crystal; space group; theory; ε′(633 nm); Im(ε) at 633 nm
La2NiS; Cmcm, no. 63; r²SCAN; -4.2; 12
RhIn4; P4/mmm, no. 123; r²SCAN; -8.3; 15
La2NiC4; Ibam, no. 72; r²SCAN; 4.0; 12
Ba2CuIn4Ga3; P-4m2; r²SCAN; -5.2; 24
Pd3Cu2Ga; Cmmm, no. 65; r²SCAN; -6.3; 17
ScRhIr2B; P4/mmm, no. 123; r²SCAN; 11; 23
Sr2Au17; R-3m, no. 166; r²SCAN; -11; 9.3
La2PdCuAs2O2; P-4m2, no. 115; r²SCAN; 8.2; 1.0
RuCuZnGa; Pmmm, no. 47; r²SCAN; -0.16; 9.6
Sr3Pd4Sn2As2; P-3m1, no. 164; r²SCAN; -5.1; 9.2
La2GaSe; Cmcm; r2SCAN+rVV10; 2.2; 11
LaPd3Ge; Cmcm, no. 63; r²SCAN; -1.6; 16
ZrNb4S8; P6_3/mmc, no. 194; r²SCAN; 11; 8.8
Y2In3; Cmce, no. 64; r²SCAN; 1.2; 16
Au2AgGe; P4/mmm, no. 123; r²SCAN; -8.6; 20
La3YRh8; R3m, no. 160; r²SCAN; -12; 28
Ag2AuAl; P4/nmm; r²SCAN; -15; 17
BaSrIn2; P4/mmm, no. 123; r²SCAN; -4.6; 14
Y2MgFe2; P4/mbm, no. 127; r²SCAN; -4.4; 17
SrCaMgGa; F-43m, no. 216; r²SCAN; -6.9; 19
La10Sb3Te3; P-62m, no. 189; r2SCAN+rVV10; -1.5; 8.3
LaCo3Sn2; P6_3/mmc, no. 194; r²SCAN; -1.4; 13
Mo2P3; C2/m, no. 12; r²SCAN; 9.0; 16
Y2Ni3ZnGa4; P-4m2, no. 115; r²SCAN; -8.0; 12
Mg8AgZn2; Immm, no. 71; r²SCAN; -30; 27
Nb5Au4Si4; I4/m, no. 87; r²SCAN; 3.8; 20
Ni2Al5; P6_3/mmc, no. 194; r²SCAN; 2.0; 32
SrCa2Pd6PtB2; R-3m, no. 166; r²SCAN; -3.9; 17
IrPt3Zn4; P4/mmm, no. 123; r²SCAN; -7.8; 15
CeNiAl; P-62m, no. 189; r²SCAN; 1.7; 21
NbPd6Au2; P4_2/mnm, no. 136; r²SCAN; -0.54; 33
AlGeTe3; Cmc2_1, no. 36; r2SCAN+rVV10; 9.3; 4.7